Calculated properties

* GaRu<sub>3</sub>Ti<sub>2</sub> (space group P4/mmm), V<sub>Ga</sub><sup>0</sup>, cell size N<sub>atoms</sub> = 24: r2SCAN+SOC average DOS within approximately ±0.4 eV of the Fermi level 0.594 states/eV per atom
* TiTaW2 (space group P-3m1): PBEsol average DOS within approximately ±0.4 eV of the Fermi level 1.014 states/eV per atom
* ordered PtSe<sub>1.5</sub>Te<sub>0.5</sub> (space group P2/m): LDA average DOS within approximately ±0.4 eV of the Fermi level 0.328 states/eV per atom
* Cu<sub>4</sub>HfMg (space group F-43m): HSE12s average DOS within approximately ±0.4 eV of the Fermi level 0.303 states/eV per atom
* Ag<sub>2</sub>Pd<sub>9</sub>Sc (space group P4/mmm), V<sub>Ag</sub><sup>0</sup>, cell size N<sub>atoms</sub> = 24: r2SCAN average DOS within approximately ±0.4 eV of the Fermi level 0.833 states/eV per atom
* Nb2W2Mo3C7 (space group P3m1), P substituting for C (site 1 of 7), 4.76% P: r2SCAN+SOC average DOS within approximately ±0.4 eV of the Fermi level 0.325 states/eV per atom
* TaSe<sub>2</sub> (space group Cm), I<sub>Se</sub> (site 1 of 2), 1/24 substitution: LDA average DOS within approximately ±0.4 eV of the Fermi level 0.565 states/eV per atom
* orthorhombic SnPd<sub>2</sub>, W<sub>Sn</sub>, 1/8 substitution: r2SCAN average DOS within approximately ±0.4 eV of the Fermi level 0.459 states/eV per atom
* Ti4CrN5 (space group R-3m): PBEsol+SOC average DOS within approximately ±0.4 eV of the Fermi level 0.454 states/eV per atom, largest local magnetic moment (spin contribution) 2.297 Bohr magnetons, magnitude of the largest atomic orbital magnetic moment 0.024 Bohr magnetons
* NiZr<sub>2</sub>Si<sub>3</sub> (space group Fmmm): OFR2 average DOS within approximately ±0.4 eV of the Fermi level 0.281 states/eV per atom
* SnAl<sub>3</sub>Ga<sub>2</sub>Ba<sub>5</sub> (space group P-6m2), Ga<sub>Sn</sub><sup>0</sup>, cell size N<sub>atoms</sub> = 44: v2-sregTM (remark: doubtful) average DOS within approximately ±0.4 eV of the Fermi level 0.489 states/eV per atom
* Co3Ga (space group Fm-3m), Ni substituting for Co (next to 8 Co), 1 in 24: PBEsol average DOS within approximately ±0.4 eV of the Fermi level 1.202 states/eV per atom, spin polarization P close to the Fermi level -63.96 %, total spin moment m<sub>s</sub> of the cell 31.03 Bohr magnetons, largest local magnetic moment (spin contribution) 1.706 Bohr magnetons
* RhNi3Se8 (space group P-3m1): r2SCAN+rVV10 average DOS within approximately ±0.4 eV of the Fermi level 0.368 states/eV per atom
* Al<sub>7</sub>Cu (space group Fm-3m): PBEsol average DOS within approximately ±0.4 eV of the Fermi level 0.377 states/eV per atom
* Ag<sub>2</sub>BaGe<sub>2</sub> (space group I4/mmm), Ga<sub>Ge</sub>, dopant: Ga, 25%: PBEsol average DOS within approximately ±0.4 eV of the Fermi level 0.392 states/eV per atom
* MoSi2-type PdTi<sub>2</sub>, In<sub>Ti</sub>, 1/18 substitution: r2SCAN average DOS within approximately ±0.4 eV of the Fermi level 0.764 states/eV per atom
* SnFeCu<sub>2</sub>S<sub>4</sub> (space group P-42m), V<sub>Fe</sub><sup>0</sup>, cell size N<sub>atoms</sub> = 32: r2SCAN average DOS within approximately ±0.4 eV of the Fermi level 0.419 states/eV per atom, spin polarization P close to the Fermi level -11.35 %, total spin moment m<sub>s</sub> of the cell 4.775 Bohr magnetons, largest local magnetic moment (spin contribution) 3.394 Bohr magnetons
* AlGa<sub>4</sub>InN<sub>3</sub>As<sub>3</sub> (space group P3): HSE06 average DOS within approximately ±0.4 eV of the Fermi level 0.081 states/eV per atom
* Pt7Cu (space group Fm-3m), Pd substituting for Pt (next to 12 Pt), 1 in 28: HSE06 average DOS within approximately ±0.4 eV of the Fermi level 0.845 states/eV per atom
* ZrLaBa<sub>2</sub>O<sub>6</sub> (space group C2/m), Zr<sub>Ba</sub><sup>0</sup>, cell size N<sub>atoms</sub> = 30: r2SCAN+SOC average DOS within approximately ±0.4 eV of the Fermi level 0.680 states/eV per atom
* SnIn<sub>6</sub> (space group R-3), Cd<sub>Sn</sub>, 1/5 substitution: r2SCAN average DOS within approximately ±0.4 eV of the Fermi level 0.493 states/eV per atom
* GaIr<sub>2</sub>Ti (space group I4/mmm): PBEsol average DOS within approximately ±0.4 eV of the Fermi level 0.278 states/eV per atom
* W<sub>3</sub>NbS<sub>4</sub>Te<sub>4</sub> (space group Pm), As<sub>S</sub> (site 2 of 4), 1/8 substitution: rVV10 average DOS within approximately ±0.4 eV of the Fermi level 0.484 states/eV per atom
* ReMo<sub>3</sub>S<sub>6</sub>Se<sub>2</sub> (space group Pmm2), S<sub>Se</sub><sup>0</sup>, cell size N<sub>atoms</sub> = 24: rev-vdW-DF2 (remark: doubtful: the cells may differ in a second way, such as a distortion that only some of them made, so their differences needn't come from the stated change) average DOS within approximately ±0.4 eV of the Fermi level 0.177 states/eV per atom
* Al<sub>8</sub>YCa<sub>3</sub> (space group P3m1), Si<sub>Al</sub> (site 3 of 4), 1/24 substitution: LDA average DOS within approximately ±0.4 eV of the Fermi level 0.524 states/eV per atom
* InPt<sub>2</sub>MgBa (space group I-4m2), Ni<sub>Pt</sub>, dopant: Ni, 10%: HISS average DOS within approximately ±0.4 eV of the Fermi level 0.401 states/eV per atom
* CoHfSi (space group P4/nmm): HSE06 average DOS within approximately ±0.4 eV of the Fermi level 0.417 states/eV per atom
* RhIr<sub>3</sub> (space group P6<sub>3</sub>/mmc): PBEsol average DOS within approximately ±0.4 eV of the Fermi level 1.142 states/eV per atom
* HfCuZn (space group P31m), Mg substituting for Zn, 1 in 9: r2SCAN+D3(BJ)-ATM average DOS within approximately ±0.4 eV of the Fermi level 0.565 states/eV per atom
* Ga<sub>2</sub>AuPt (space group P-3m1), Si<sub>Ga</sub>, dopant: Si, 16.7%: r2SCAN average DOS within approximately ±0.4 eV of the Fermi level 0.385 states/eV per atom
* Sn<sub>3</sub>Pt<sub>2</sub> (space group P6<sub>3</sub>/mmc), Fe<sub>Pt</sub>, dopant: Fe, 8.33%: HSE06 (remark: doubtful: differences from other cells or methods may come from unequal k-meshes, smearings or other settings) average DOS within approximately ±0.4 eV of the Fermi level 0.243 states/eV per atom
* NiAuSnSb (space group P3m1), Cd substituting for Sn, 1 in 9: WC average DOS within approximately ±0.4 eV of the Fermi level 0.471 states/eV per atom